Simulation summary

At the DFT (r2SCAN) level, C4Ti3W (I4/mmm, No. 139) shows a CIELAB lightness L* of 68, a redness (a*) of -1, a CIE b* of -6 and a CIE 1976 a,b chroma of 6.
At the r2SCAN+rVV10 level, AuSrTe3Y (P21/m, No. 11) shows a B/G of 2.60, a v_l of 2.97 km s⁻¹, a shear sound velocity of 1.50 km s⁻¹, an average speed of sound of 1.68 km s⁻¹, a Debye temperature (Θ_D) of 160 K and a κ_min of 0.34 W/(m K).
According to DFT (r2SCAN), CK3MgO7P (Pmmn, No. 59) has a m_e* along b of 0.50 m_e, an electron mass parallel to the a-axis of 0.62 m_e and a m_e*[001] of 0.72 m_e.
According to r2SCAN + SOC, C2H12F6N2Si (C2/c, No. 15) has a magnitude of the valence-band spin splitting of 0.00 meV, a linear spin-splitting coefficient for holes of 0.00 eV Å, a SOC-induced conduction-band spin splitting of 0.00 meV and a conduction band spin splitting parameter α_c of 0.00 eV Å.
According to DFT (r2SCAN), Au6Cu2Zn (P42/mnm, No. 136) has a ρλ figure of merit along the worst transport axis of 11.4 ×10⁻¹⁶ Ω m².
According to DFT (r2SCAN), Cr5Rh6Zn (Immm, No. 71) has an average volume of chromium atoms by Bader partitioning of 10.3 Å3, an average volume of rhodium atoms by Bader partitioning of 16.7 Å3 and an average volume of zinc atoms by Bader partitioning of 11.0 Å3.
At the DFT (r2SCAN) level, B2LaRh3 (P6/mmm, No. 191) shows an enthalpy of formation of -0.72 eV/atom.
According to r2SCAN+rVV10 shifted to the HSE06 gap, Br8In2PaPb (P2/m, No. 10) has a lowest photon energy with direct absorption coefficient α_dir ≥ 1 μm⁻¹ of 3.74 eV, a theoretical blueshift of the absorption onset from the bandgap of 0.92 eV, a lowest photon energy with direct absorption coefficient α_dir ≥ 10 μm⁻¹ of 4.27 eV, a direct contribution to the absorption coefficient at 589 nm of 0.00 per μm and a photovoltaic efficiency limit of a 0.5 μm film from direct optical transitions of 0.6 %.
According to DFT (r2SCAN), Sc2Sn (P63/mmc) has a Drude plasma energy ħΩ_p of 2.53 eV, an rms electron group velocity at E_F of 3.50 ×10⁵ m/s, a resistivity–mean free path product (ρλ) of 27.9 ×10⁻¹⁶ Ω m², a lowest free-carrier plasma energy of 2.30 eV, an ω_p,max of 2.94 eV and a best-axis ρλ of 22.0 ×10⁻¹⁶ Ω m².
According to DFT (r2SCAN), Hf2Pd9Al (P4/mmm) has an average Hf Bader charge of 1.85 e, an average Pd Bader charge of -0.59 e and an average Al Bader charge of 1.60 e.
According to DFT (r2SCAN), Ag3Y (Pm-3n, No. 223) has an average imaginary part of the interband relative permittivity (800–2500 nm) of 23.
According to r2SCAN+rVV10, C9H11N3O2 (Cc, No. 9) has a linear pressure coefficient of E_g of -62.6 meV/GPa, a theoretical derivative of the band gap with respect to ln V of 0.70 eV, a theoretical rate of change of the minimum vertical gap with the natural logarithm of volume of 0.55 eV and a modulus of hydrostatic compression of 11.2 GPa.